Rb2K3TlF6 [C2/m] by HSE06 hybrid DFT -> calculated band gap E_g 5.30 eV
Sr2RhIrO8 [P-1] by r2SCAN meta-GGA -> calculated band gap E_g 0.13 eV
LiYbSe2 [P63/mmc] by r2SCAN meta-GGA -> calculated band gap E_g 0.00 eV
C13H18N2O [P21] by HSE06 hybrid DFT -> calculated band gap E_g 4.87 eV
Cd2ZnTeO6 [R3] by HSE06 hybrid DFT -> calculated band gap E_g 2.66 eV
Cs2BaU2O7 [I4/mmm] by HSE06 hybrid DFT -> calculated band gap E_g 3.74 eV
Sr2MnInTe5 [Cmc21] by HSE06 hybrid DFT -> calculated band gap E_g 0.00 eV
FeNi3Pt [P-1] by HSE06 hybrid DFT -> calculated band gap E_g 0.00 eV